Simulation summary

formula; symmetry; system; theory; remark; result
PbSnTe2; R-3m; (11-20) slab, 4.5 Å thick film; DFT (PBE); doubtful: it includes the strain energy of another functional's geometry; surface energy 0.15 J/m²
B3As2N; Cmc21; -; GFN1-xTB (tight binding); -; "hole mass (harmonic mean over directions) 0.549 m_e; shear modulus (Hill average) 175.8 GPa; Young's modulus (Hill average) 410.4 GPa; highest zone-centre vibration of the computed cell 872.1 cm⁻¹; energy of mixing from BAs and BN in the P63mc structure 276.8 meV/atom; Poisson's ratio (Hill average) 0.167"